DFT results

[optB88-vdW] V3Ir intermetallic in Fm-3m, #225, (110)-oriented surface, d_slab = 8.4 Å (remark: doubtful: it includes the strain energy of another functional's geometry): surface energy = 3.02 J/m2